Simulation summary

Task: estimate the r²SCAN+rVV10 result for a gain peak (mostly the symmetric N-H stretch of weakly hydrogen-bonded NH2 bonded to Si) in the infrared difference spectrum (after less before, reacting groups only, field normal to the surface, 20 cm-1 line width) of the step N-H* + SiMe3(NMe2) → N-SiMe3* + HNMe2 on amorphous Si3N4 with 4.3 NH2 and 4.3 NH per nm² (1.2 nm² cell) (remark: not checked against measurements; one small patch, and a learned potential made the glass; the product may have lower forms).
Answer: IR band strength gained per cell, quoted for a single line with the same peak height 3.1 km/mol

Task: estimate the DFT-PBEsol result for Co diffusion along the coincidence interface of Cu(111) with Ta-terminated trigonal Ta2N(0001) (matched at 13:9 surface cells, rotated by 13.9°, Ta2N strained by -1.2% and -1.2%) (remark: the same calculation in r2SCAN missed its lab check; an idealized interface).
Answer: Arrhenius activation energy for diffusion along [-101], including any point-defect formation term 1.74 eV, Arrhenius activation energy for diffusion along [1-21], including any point-defect formation term 1.74 eV, activation energy in the easiest direction minus the bulk value -0.62 eV and minimum Qgb plus segregation energy, relative to lattice diffusion -1.05 eV

Q: What does ωB97M-V//ωB97X-D3(BJ) give for the gas-phase dissociative ionization e⁻ + Cu(nacnac)(C2H4) → Cu(C2H4)⁺ + nacnac + 2 e⁻ (nacnac: N,N'-dimethyl-2,4-pentanediiminato) (remark: not checked against measurements)?
A: The 0 K thermochemical threshold energy is 10.38 eV.

Q: What does PBEsol ΔSCF on r²SCAN+rVV10 geometries give for an N atom (bonded to H and 2 Si; donating an H bond to O) of intact adsorbed SiMe3(NHSiMe3) on pristine monoclinic HfO2(001) (surface coverage 0.95 nm⁻²) (remark: its lab check passed, but had no case like this; the surface is metastable, as it has a lower form; at best metastable, as a reacted form is lower; a bond of the surface opens)?
A: The N 1s core-level binding energy (CLBE, from the surface's pre-adsorption vacuum level, aligned to one measured peak) is 402.91 eV.

Q: What does LAK on r²SCAN geometries give for an O atom (bonded to 4 In; 2.78 Å from the defect) at interstitial H (charge -1; as H on metal; nearest metals In at 1.8 Å, In at 1.8 Å, In at 3.2 Å, In at 3.5 Å and In at 3.6 Å) in a-In-Zn-O (cation ratio In:Zn = 2:1) (remark: such values missed their lab check; a learned potential made the glass; usually not the lowest form at this charge; includes a lasting rearrangement of the glass)?
A: The ¹⁷O quadrupole coupling constant (C_Q) is 2.79 MHz.

Q: What does DFT-HSE06 give for the lithium–calcium complex (Li_Ga–Ca_Ga) in monoclinic gallium(III) oxide (ground-state structure at each charge state q) (remark: not checked against measurements)?
A: The relaxation volume of the defect with charge 0 is 14.4 Å^3.

Q: What does PBEsol on r²SCAN geometries give for one impact of a neutral 50 eV Ar atom on Si(111), with one OH on each top Si atom (incident along the normal, on a line that passes 1.68 Å from O 1.7 Å above the top and 1.72 Å from Si at the top, slab at 0 K, at the moment of the greatest force on the projectile) (remark: not checked against measurements; one trajectory, not a mean)?
A: The potential energy change ΔE_pot from the resting slab and far-off projectile is 25.16 eV.

Task: estimate the DFT-HSE06 result for H_i defect near the interface of nitrided SiO2 on the (11-20) face of 4H-SiC (0.2 Å into the 4H-SiC from interface 1, bonded to 1 N at charge +1, bonded to 1 Si at charge -1) (remark: one site in one model; a metastable level; this method missed its lab check).
Answer: ε(0/-1) − E_VBM, 4H-SiC 1.20 eV, depth of the 0/-1 charge transition level below the conduction band edge of 4H-SiC 1.94 eV, ε(0/-1) − E_VBM, a-SiO2 3.73 eV and EC − Et (0/-1, a-SiO2) 3.74 eV

Q: What does DFT-HSE06 give for the tantalum–germanium complex (Ta_Zr–Ge_Zr) in monoclinic zirconium dioxide in P21/c, monoclinic (charge 0, spin 1/2, about C1 symmetry, nucleus: O with 1 Ge at 1.84 Å and 2 Zr at 2.07 to 2.17 Å, 1.84 Å from the atom with the most spin) (remark: this charge is never the stable one)?
A: The principal component of A(¹⁷O) with the smallest absolute value is -38.8 MHz, the intermediate-magnitude principal value of the ¹⁷O hyperfine tensor is -38.9 MHz, the largest-magnitude principal value of the ¹⁷O hyperfine tensor is -80.0 MHz and the core contribution to the ¹⁷O Fermi contact term is 10.7 MHz.

Task: estimate the DFT-HSE06 result for vanadium (V, which isn't a vacancy) on Al's site in α-Al2O3 in R-3c (charge -1, spin 3/2, about C3 symmetry, nucleus: O with 3 Al at 1.81 to 1.96 Å and 1 V at 2.08 Å, 2.08 Å from the atom with the most spin, mean of 3 alike).
Answer: ¹⁷O hyperfine coupling (Axx + Ayy + Azz)/3 0.91 MHz, anisotropic ¹⁷O hyperfine coupling constant b (A∥ = a + 2b) 0.61 MHz, ¹⁷O nuclear quadrupole coupling e²Qq/h 2.53 MHz, quadrupolar asymmetry parameter ηQ 0.65, Voronoi spin population of the atom 0.035 electrons and p-projected spin magnetization within the atom's PAW sphere 0.003 electrons

Q: What does DFT-r2SCAN give for an In atom (bonded to 5 O and 1 H; to 5 O without the defect; 2.04 Å from the defect) at interstitial H (charge -1; as H on metal; nearest metals In at 1.9 Å, In at 2.0 Å, In at 2.8 Å, Zn at 3.0 Å and In at 3.2 Å) in a-In-Zn-O (cation ratio In:Zn = 5:1) (remark: not checked against measurements; a learned potential made the glass; usually not the lowest form at this charge; includes a lasting rearrangement of the glass; without the cell's charged background, about 0.2 eV higher per unit of positive charge; with the core hole its sign may differ)?
A: The In 1s BE shift (initial state only) vs. mean In BE of the defect-free film is -0.23 eV and the change in the atom's initial-state In 1s binding energy on introducing the defect is -0.21 eV.

Task: estimate the harmonic transition-state theory on rev-vdW-DF2 result for the surface reaction NiCl2(ads) → NiCl(ads) + Cl(ads) on Ni/Si-terminated NiSi(111) initially covered with N(CH3)2 at 3.5 per nm² (slab cell with a surface area of 1.16 nm²) (remark: this method missed its lab check on clean surfaces' barriers; the layer rearranges into a higher form than its reference, and a lower one may exist; it may split as it lands).
Answer: 200 °C forward rate constant, log10(k/s⁻¹) 7.4, 300 °C forward rate constant, log10(k/s⁻¹) 8.3 and 400 °C forward rate constant, log10(k/s⁻¹) 8.9